Simulation summary

Within LDA, a Ru-on-Ge substitution in orthorhombic CuGeO3 (25% Ru substitution) (remark: not the ground state; doubtful: it relaxed to a cell whose proportions differ from the given one's by over 8%) is found to have a net spin moment of the cell of 0.372 μB and a largest spin moment on one atom of 0.164 μB.
ScSi2TaO8 (space group I-4m2, tetragonal) was studied in vdW-DF2, where its energy of formation equals -3.23 eV per atom.